PBEsol + Boltzmann transport predicts that Pd2In (#62) (remark: the same calculation in r2SCAN missed its lab check) has an electron mean free path λ along a at 295 K, from the ρλ product and the phonon-limited resistivity of 9.34 nm, an EMFP at 295 K, ∥ b (ρλ product / phonon-limited resistivity) of 10.7 nm, a λ_c at 295 K, electron mean free path from (ρλ)_c/ρ_ph,c of 13.7 nm, a λ_e along a (current-weighted, T = 295 K) of 11.1 nm, a λ_e along b (current-weighted, T = 295 K) of 12.5 nm and a c-axis electron mean free path at 295 K (current-weighted average) of 16.0 nm.